DFT results

Task: estimate the r2SCAN meta-GGA result for an Ir substitutional on Al in AlGa3P4 (P-43m) (chemically ordered alloy) (remark: this charge state isn't settled).
Answer: Ir–P nearest-neighbour bond length for charge -1 2.31 angstrom, off-center distance of the Ir dopant, charge state -1 0.01 angstrom, Ir–P nearest-neighbour bond length for charge -2 2.29 angstrom and off-center distance of the Ir dopant, charge state -2 0.16 angstrom